* gallium arsenate (GaAsO4) (C222_1, #20): r²SCAN square root of the a-axis mean-square displacement of Ga at 298 K 0.105 angstrom, root-mean-square displacement of gallium atoms along b at 298 K 0.105 angstrom, rms displacement of Ga along c at 298 K 0.100 angstrom, square root of the a-axis mean-square displacement of As at 298 K 0.101 angstrom, root-mean-square displacement of arsenic atoms along b at 298 K 0.097 angstrom, rms displacement of As along c at 298 K 0.096 angstrom
* cristobalite-type phosphorus oxynitride (I2_12_12_1, #24): r²SCAN strongest IR peak position 1258 cm^-1, infrared intensity IIR of the strongest IR-active phonon 1258 km/mol, ΣI_IR 3963 km/mol, max. polar LO freq. 1466 cm^-1
* HfCu2S3 (P2_1/m, #11), p-type conduction: r²SCAN with spin–orbit coupling (remark: The undoped crystal's own electrons and holes change the coefficient by 10 μV/K or more up to 10¹⁸ per cm³ at 600 K and up to 10¹⁹ at 900 K, and the second set's often at heavier doping and lower temperature too. Those values hang on the gap, and on giving electrons and holes the same relaxation time. r2SCAN usually makes a gap too narrow. HSE06 gives these bands a gap of 1.40 eV) peak relaxation-time-normalized power factor at 300 K with S at least 100 μV K⁻¹ in absolute value 4.6 ×10¹⁰ W/(m K² s)
* SnHgCu2Te2S2 (Fmm2, #42): r²SCAN with spin–orbit coupling (remark: The undoped crystal's own electrons and holes change the coefficient by 10 μV/K or more up to 10²⁰ per cm³ at 300 K, up to 10²⁰ at 600 K and up to 10²¹ at 900 K, and the second set's often at heavier doping and lower temperature too. Those values, of which some even have their sign reversed, hang on the overlap, and on giving electrons and holes the same relaxation time. r2SCAN can close a real gap. HSE06 gives these bands a gap of 0.23 eV) electrical conductivity per relaxation time σ/τ of the undoped material at 300 K 6.0 ×10¹⁸ per Ω m s, electrical conductivity per relaxation time σ/τ of the undoped material at 600 K 8.1 ×10¹⁸ per Ω m s, electrical conductivity per relaxation time σ/τ of the undoped material at 900 K 11 ×10¹⁸ per Ω m s
* BaSn (Cmcm): HSE06 with spin–orbit coupling Seebeck tensor component Scc at 300 K without doping -2 μV/K, Seebeck tensor component Scc at 600 K without doping -5 μV/K, Seebeck tensor component Scc at 900 K without doping -15 μV/K
* ScAgSeS (R3m, #160), CB electrons: r²SCAN with spin–orbit coupling (remark: The undoped crystal's own electrons and holes change the coefficient by 10 μV/K or more up to 10¹⁸ per cm³ at 900 K, and the second set's often at heavier doping and lower temperature too. Those values hang on the gap, and on giving electrons and holes the same relaxation time. r2SCAN usually makes a gap too narrow. HSE06 gives these bands a gap of 1.82 eV) thermopower S with 1e+18 carriers/cm³ at 600 K -700 μV/K, thermopower S with 1e+19 carriers/cm³ at 600 K -502 μV/K, thermopower S with 1e+20 carriers/cm³ at 600 K -306 μV/K, thermopower S with 1e+21 carriers/cm³ at 600 K -127 μV/K
* ScMgCu3Se4 (P-43m, #215): r²SCAN NLO coefficient d_powder 9.65 pm/V, largest nonlinear optical coefficient d with fundamental and second harmonic polarised in the same direction 13.2 pm/V, optical refractive index 2.586, Miller's ratio 0.052 pm/V
* tantalum nitride (TaN) (I4_1md, #109), 600 K: r²SCAN phonon frequency below which 50% of the heat is carried 163 cm^-1, phonon frequency below which 90% of the heat is carried 212 cm^-1
* SnZrCa2O6 (R3, #146), p-type conduction: r²SCAN with spin–orbit coupling (remark: The holes are so heavy that they may hop rather than move in bands, which the calculation assumes) maximum PF/τ at 300 K 22 ×10¹⁰ W/(m K² s), maximum PF/τ at 600 K 24 ×10¹⁰ W/(m K² s), maximum PF/τ at 900 K 27 ×10¹⁰ W/(m K² s)
* As2TeSe6 (C2/m): r²SCAN+rVV10 F_vib(50 K) 22 meV atom⁻¹, F_vib(100 K) 16 meV atom⁻¹, F_vib(200 K) -9 meV atom⁻¹, F_vib(298 K) -46 meV atom⁻¹, F_vib(600 K) -203 meV atom⁻¹, F_vib(1000 K) -470 meV atom⁻¹
* Heusler AlMnPd2: r²SCAN dominant Raman mode frequency 129 cm^-1
* Cu2FeSiS4 (Pmn21): r²SCAN F_vib(50 K) 44 meV atom⁻¹, F_vib(100 K) 41 meV atom⁻¹, F_vib(200 K) 26 meV atom⁻¹, F_vib(298 K) 2 meV atom⁻¹, F_vib(600 K) -113 meV atom⁻¹, F_vib(1000 K) -323 meV atom⁻¹